DFT results

| Compound | System | Method | Remark | Result |
|---|---|---|---|---|
| free-standing (010) slab of antipolar orthorhombic (Pbca) Hf0.5Zr0.5O2 with 6 cation layers | indexed on a 10.0 × 5.2 × 5.1 Å cell, Hf and Zr in alternate planes, at +3% biaxial strain, bare | r²SCAN+rVV10 | not checked against measurements; it may have no barrier to the lower form; only metastable | ECoN in cation layer 1 (numbered from the side with the higher vacuum level) 4.9; ECoN in cation layer 2 (numbered from the side with the higher vacuum level) 6.8; ECoN in cation layer 3 (numbered from the side with the higher vacuum level) 6.9; ECoN in cation layer 4 (numbered from the side with the higher vacuum level) 6.7; ECoN in cation layer 5 (numbered from the side with the higher vacuum level) 6.5; ECoN in cation layer 6 (numbered from the side with the higher vacuum level) 5.0 |
| InGaZnO4 (amorphous, quench rate = 3 K/ps) | O atom (bonded to 2 In and 1 Zn; 2.55 Å from the defect) at an O vacancy holding one H (charge -1; as H on metal; the missing O was bonded to 2 In, 1 Ga and 1 Zn; nearest metals Zn at 1.7 Å, Ga at 1.7 Å, In at 2.0 Å, In at 2.3 Å and Zn at 3.2 Å) | r2SCAN meta-GGA | not checked against measurements; a learned potential made the glass; it may ionize in a larger cell; metals trap two of the electrons, and in HSE06 such forms are almost never as stable as charge +1; without the cell's charged background, about 0.2 eV higher per unit of positive charge; with the core hole its sign may differ | initial-state O 1s core-level binding energy shift relative to the O average in the defect-free film -0.52 eV; O 1s binding energy shift in the initial-state approximation, relative to the same atom without the defect -0.28 eV |
| bare (10-10) face of hexagonal wurtzite ZnO | top Zn atom (originally bonded to 3 O) carrying 2 Cl and 2 CH3CN (the surface has 2 H on its O atoms), 1.34 nm² cell | r²SCAN+rVV10 | a state may be metastable | Bader charge of the Zn atom 1.34 e; total ligand charge by Bader partitioning -1.18 e; Δz(Zn), outward positive 2.33 Å; minimum Zn-surface bond length 1.95 Å; N_b(Zn–surface), remaining 1 |
| gaseous FeBr2(CO)4 | name: dibromotetracarbonyliron | binary-encounter-Bethe (BEB) theory on Hartree-Fock orbitals with an ωB97M-V threshold | not checked against measurements; Hartree-Fock's electronic state may differ from DFT's | total ionisation cross section σ_ion for 70 eV electrons 21.4 Å²; total ionisation cross section σ_ion for 100 eV electrons 21.1 Å²; total ionisation cross section σ_ion for 200 eV electrons 17.3 Å²; total ionisation cross section σ_ion for 500 eV electrons 10.5 Å²; total ionisation cross section σ_ion for 1000 eV electrons 6.52 Å² |